Computed values

PET-MAD-S 1.6+D3(BJ) (machine-learned potential) run on ZrTiCl4Br4 [P2], 1 + 1 superlattice finished: formation energy from the elements = -1.86 eV per atom
r2SCAN run on chalcopyrite ZnSiP2 finished: formation energy from the elements = -0.40 eV per atom [experiment: formation enthalpy = -123.9 kJ/mol]
HSE06 run on NbMoNi6 [P-6m2], 1 + 1 superlattice (remark: doubtful: it includes the strain energy of another functional's geometry) finished: formation energy from the elements = -0.04 eV per atom
r2SCAN run on GaAlO3 [R3c] finished: formation energy from the elements = -2.73 eV per atom
HSE06 run on tetragonal Ca1 Ga3 Li1 [#119] (remark: doubtful: it includes the strain energy of another functional's geometry) finished: formation energy from the elements = -0.42 eV per atom
PBEsol run on monoclinic Fe7 Hf1 Zr1 [#12], 2/2 superlattice finished: formation energy from the elements = -0.20 eV per atom
vdW-DF3-opt2 run on monoclinic ordered NbMo2.5W2.5 [#10], 1/1 superlattice (remark: doubtful: it includes the strain energy of another functional's geometry) finished: formation energy from the elements = -0.06 eV per atom
LDA run on 2H-YCuO2 (remark: doubtful: it includes the strain energy of another functional's geometry) finished: formation energy from the elements = -2.63 eV per atom
SCAN run on rutile-type WO2 finished: formation energy from the elements = -1.98 eV per atom [experiment: WO2 (P21/c): formation enthalpy = -590 kJ/mol (298 K)]
rSCAN run on Nb2C [P-3m1] finished: formation energy from the elements = -0.64 eV per atom [experiment: Nb2C (phase not stated): formation enthalpy = -190 kJ/mol (298 K)]
HSE06 run on In8TeSeS2 [Pmm2], 2 + 2 superlattice finished: formation energy from the elements = -0.28 eV per atom
r2SCAN run on monoclinic Hf1 Mg1 Zr1 [#10], 1/1 superlattice finished: formation energy from the elements = 0.04 eV per atom
SCAN+rVV10 run on TiWMn [I4mm] finished: formation energy from the elements = -0.10 eV per atom
BLYP run on cubic Cd1 Mo3 [#223] (remark: doubtful: it includes the strain energy of another functional's geometry) finished: formation energy from the elements = 0.43 eV per atom
SevenNet-l3i5 (machine-learned potential) run on Cr2B3 [Cmcm] finished: formation energy from the elements = -0.48 eV per atom
HSE06 run on La2CoPdGe4Si2 [P4mm], 1 + 1 superlattice (remark: doubtful: it includes the strain energy of another functional's geometry) finished: formation energy from the elements = -0.65 eV per atom